Si, Sn_Si-N_i associate, charge +1, Cs symmetry, local vibrational mode: the 2nd highest of 3 by HSE06 at r2SCAN's lattice (remark: the structure may be metastable in r2SCAN) -> ω_harm (64-site cell, 1 k-point) 823 cm⁻¹
α-quartz SiO2 [P3221], C on Si's site next to interstitial O, charge 0, C1 symmetry, local vibrational mode: the 2nd highest of 5, in a phonon gap by HSE06 at r2SCAN's lattice (remark: its lab check passed, but had no case like this) -> wave number within the harmonic approximation 1061 cm⁻¹